titanium monosilicide (Pnma), Ir at the Ti position (Ir_{Ti}) by r2SCAN (remark: not checked against measurements) -> defect formation energy of dissolved Ir, chemical potentials fixed by bulk Ir and bulk Ti 1.82 eV
amorphous indium gallium oxide with an atomic In:Ga ratio of 1:2, Ga atom (neighbours O at 1.78, 1.82, 1.86 and 1.87 Å; nearest metal In at 3.04 Å), defect-free, melt-quenched sample 8 by LAK ΔSCF on r2SCAN geometries (remark: not checked against measurements; a learned potential made the glass) -> Ga 2p core-level binding energy shift relative to the Ga average in the defect-free film -0.47 eV